α-cristobalite SiO2(101) surface with 2.4 OSi(CH3)3 and 2.4 OH groups per nm², surface Si atom (bonded to O and 2 C, and to N of the adsorbate; 1.5 Å below the adsorbate-free surface's top heavy atom) beside reacted NH (turned into CH4N (with CH3 from the slab, on Si)), adsorbate coverage of 0.61 per nm² by r2SCAN ΔSCF on r2SCAN+rVV10 geometries (remark: its lab check passed, but had no case like this; one of several forms of this termination; other products may be lower) → Si 2p3/2 core-level binding energy (CLBE, from the surface's pre-adsorption vacuum level, aligned to one measured peak) 106.27 eV, Si 2p3/2 binding energy shift relative to the substrate peak -1.57 eV, initial-state Si 2p3/2 chemical shift referenced to the substrate signal -1.32 eV, final-state contribution to the Si 2p3/2 core-level shift relative to the substrate peak -0.25 eV
CaTiO3/CaZrO3 superlattice (perovskite structure, (111) orientation), alternating 1 and 1 cation layers, zero stress, space group P21/c, pseudocubic axes with a ≤ b ≤ c by r2SCAN+rVV10 (remark: this method missed its lab check) → soft-mode frequency (E ∥ a) 119 cm⁻¹, frequency of the soft mode polarized along b 191 cm⁻¹, polar soft-mode frequency ω_SM along c 191 cm⁻¹, relative contribution of the soft mode to the lattice dielectric constant along a 0.26, fraction of the b-axis ionic permittivity due to the soft mode 0.35, soft-mode fraction of the ionic dielectric constant along c 0.35
bare, unpassivated (10-10) GaN, F atom (in F3S; bonded to S; F-S 1.67 Å) of reacted SF6 (split into F3S (on N), F (on N) and 2 × F (on Ga)), adsorbate coverage of 1.01 per nm² by r2SCAN+rVV10 (remark: other products may be lower) → vertical offset Δz from the highest non-H atom of the pre-adsorption surface 3.5 angstrom
second transition state in the aqueous cleavage of the Si-H bond of Si(OSiH3)2(SiH3)-H (a cluster model of silicon's native oxide) by HF with H3O⁺, 3 further explicit waters, etchant at 1 mol/L, its parts already together, associative path; at this point: Si-H breaks and H transfer by ωB97M-V/SMD//B3LYP-D4 → Si-H WBO (bond to leaving group) 0.39, IAO partial charge of the central Si 1.41 e, IAO partial charge of the leaving hydrogen atom -0.29 e
TiO2-terminated (001) face of tetragonal SrTiO3, bare to begin with, after each of 0.8 O per nm² is replaced by 2 F, reaction O(surface) + 2 HF(g) → 2 F(surface) + H2O(g), 1.21 nm² surface cell by rev-vdW-DF2//r2SCAN+rVV10 (remark: not checked against measurements) → mean energy of reaction for building up this coverage from zero -2.35 eV
a-InZnO (In:Zn = 1:5), Zn atom (bonded to 4 O; 2.84 Å from the defect) at interstitial H (charge -1; as a hydroxyl; nearest metals Zn at 2.4 Å, Zn at 2.5 Å, Zn at 2.7 Å, Zn at 2.8 Å and Zn at 2.8 Å) by r²SCAN (remark: not checked against measurements; a learned potential made the glass; it may ionize in a larger cell; metals trap two of the electrons, and in HSE06 such forms are almost never as stable as charge +1; without the cell's charged background, about 0.2 eV higher per unit of positive charge; with the core hole its sign may differ) → initial-state Zn 1s core-level binding energy shift relative to the Zn average in the defect-free film -0.31 eV, Zn 1s binding energy shift in the initial-state approximation, relative to the same atom without the defect -0.19 eV
rock salt magnesium monoxide, B_Mg–F_O center, +1 charge state, S = 1/2, symmetry close to Cs by HSE → combined contribution of all boron atoms to the net spin magnetisation 0.64 electrons, combined contribution of all fluorine atoms to the net spin magnetisation 0.05 electrons, combined contribution of all magnesium atoms to the net spin magnetisation 0.05 electrons, combined contribution of all oxygen atoms to the net spin magnetisation 0.26 electrons
gaseous GaMe2(OAc), name: (acetato)dimethylgallium by binary-encounter-Bethe (BEB) theory on G0W0 levels//ωB97X-D3(BJ) (remark: not checked against measurements) → peak position of the electron-impact ionization cross section 82 eV